rutile zinc(II) fluoride in P4_2/mnm, P = 12 GPa
functional: PBEsol
remark: without LO-TO splitting
highest optical phonon frequency at Γ: 587 cm-1
experimental value: ZnF2 (rutile, P42/mnm) at ambient pressure: highest zone-centre phonon = 522 cm⁻¹ (B2g Raman)